Computed values

| Crystal | Symmetry | Method | Result |
|---|---|---|---|
| CaY$_4$Se$_5$ | I4/m | DFT-r2SCAN | calcium 3d density of states at the Fermi energy per eV per calcium atom 0.30; yttrium 4d density of states at the Fermi energy per eV per yttrium atom 0.84; selenium 4p density of states at the Fermi energy per eV per selenium atom 0.072 |
| NbZnGa | P4/nmm | DFT-r2SCAN | niobium 4d density of states at the Fermi energy per eV per niobium atom 0.40; zinc 3d density of states at the Fermi energy per eV per zinc atom 0.006; gallium 4s density of states at the Fermi energy per eV per gallium atom 0.007; gallium 4p density of states at the Fermi energy per eV per gallium atom 0.050 |
| Sc$_2$Mg$_5$Zr | Amm2 | DFT-r2SCAN | scandium 3d density of states at the Fermi energy per eV per scandium atom 1.01; zirconium 4d density of states at the Fermi energy per eV per zirconium atom 1.19 |
| LiTl$_3$Mn$_2$Br$_9$ | P$\bar{3}$m1 | r2SCAN+U+rVV10 | thallium 6s density of states at the Fermi energy per eV per thallium atom 0.00; thallium 6p density of states at the Fermi energy per eV per thallium atom 0.001; manganese 3d density of states at the Fermi energy per eV per manganese atom 0.22; bromine 4p density of states at the Fermi energy per eV per bromine atom 0.14 |